Calculated properties

r2SCAN+SOC gives Cu2Ta(11-20) [#191] (8.4 Å thick film) an electronic density of states near the Fermi level (within about 0.2 eV) of 0.767 states/eV per atom.
r2SCAN meta-GGA gives TaTi(001) [#129] (6.4 Å thick film) a surface energy γ of 1.55 J/m2.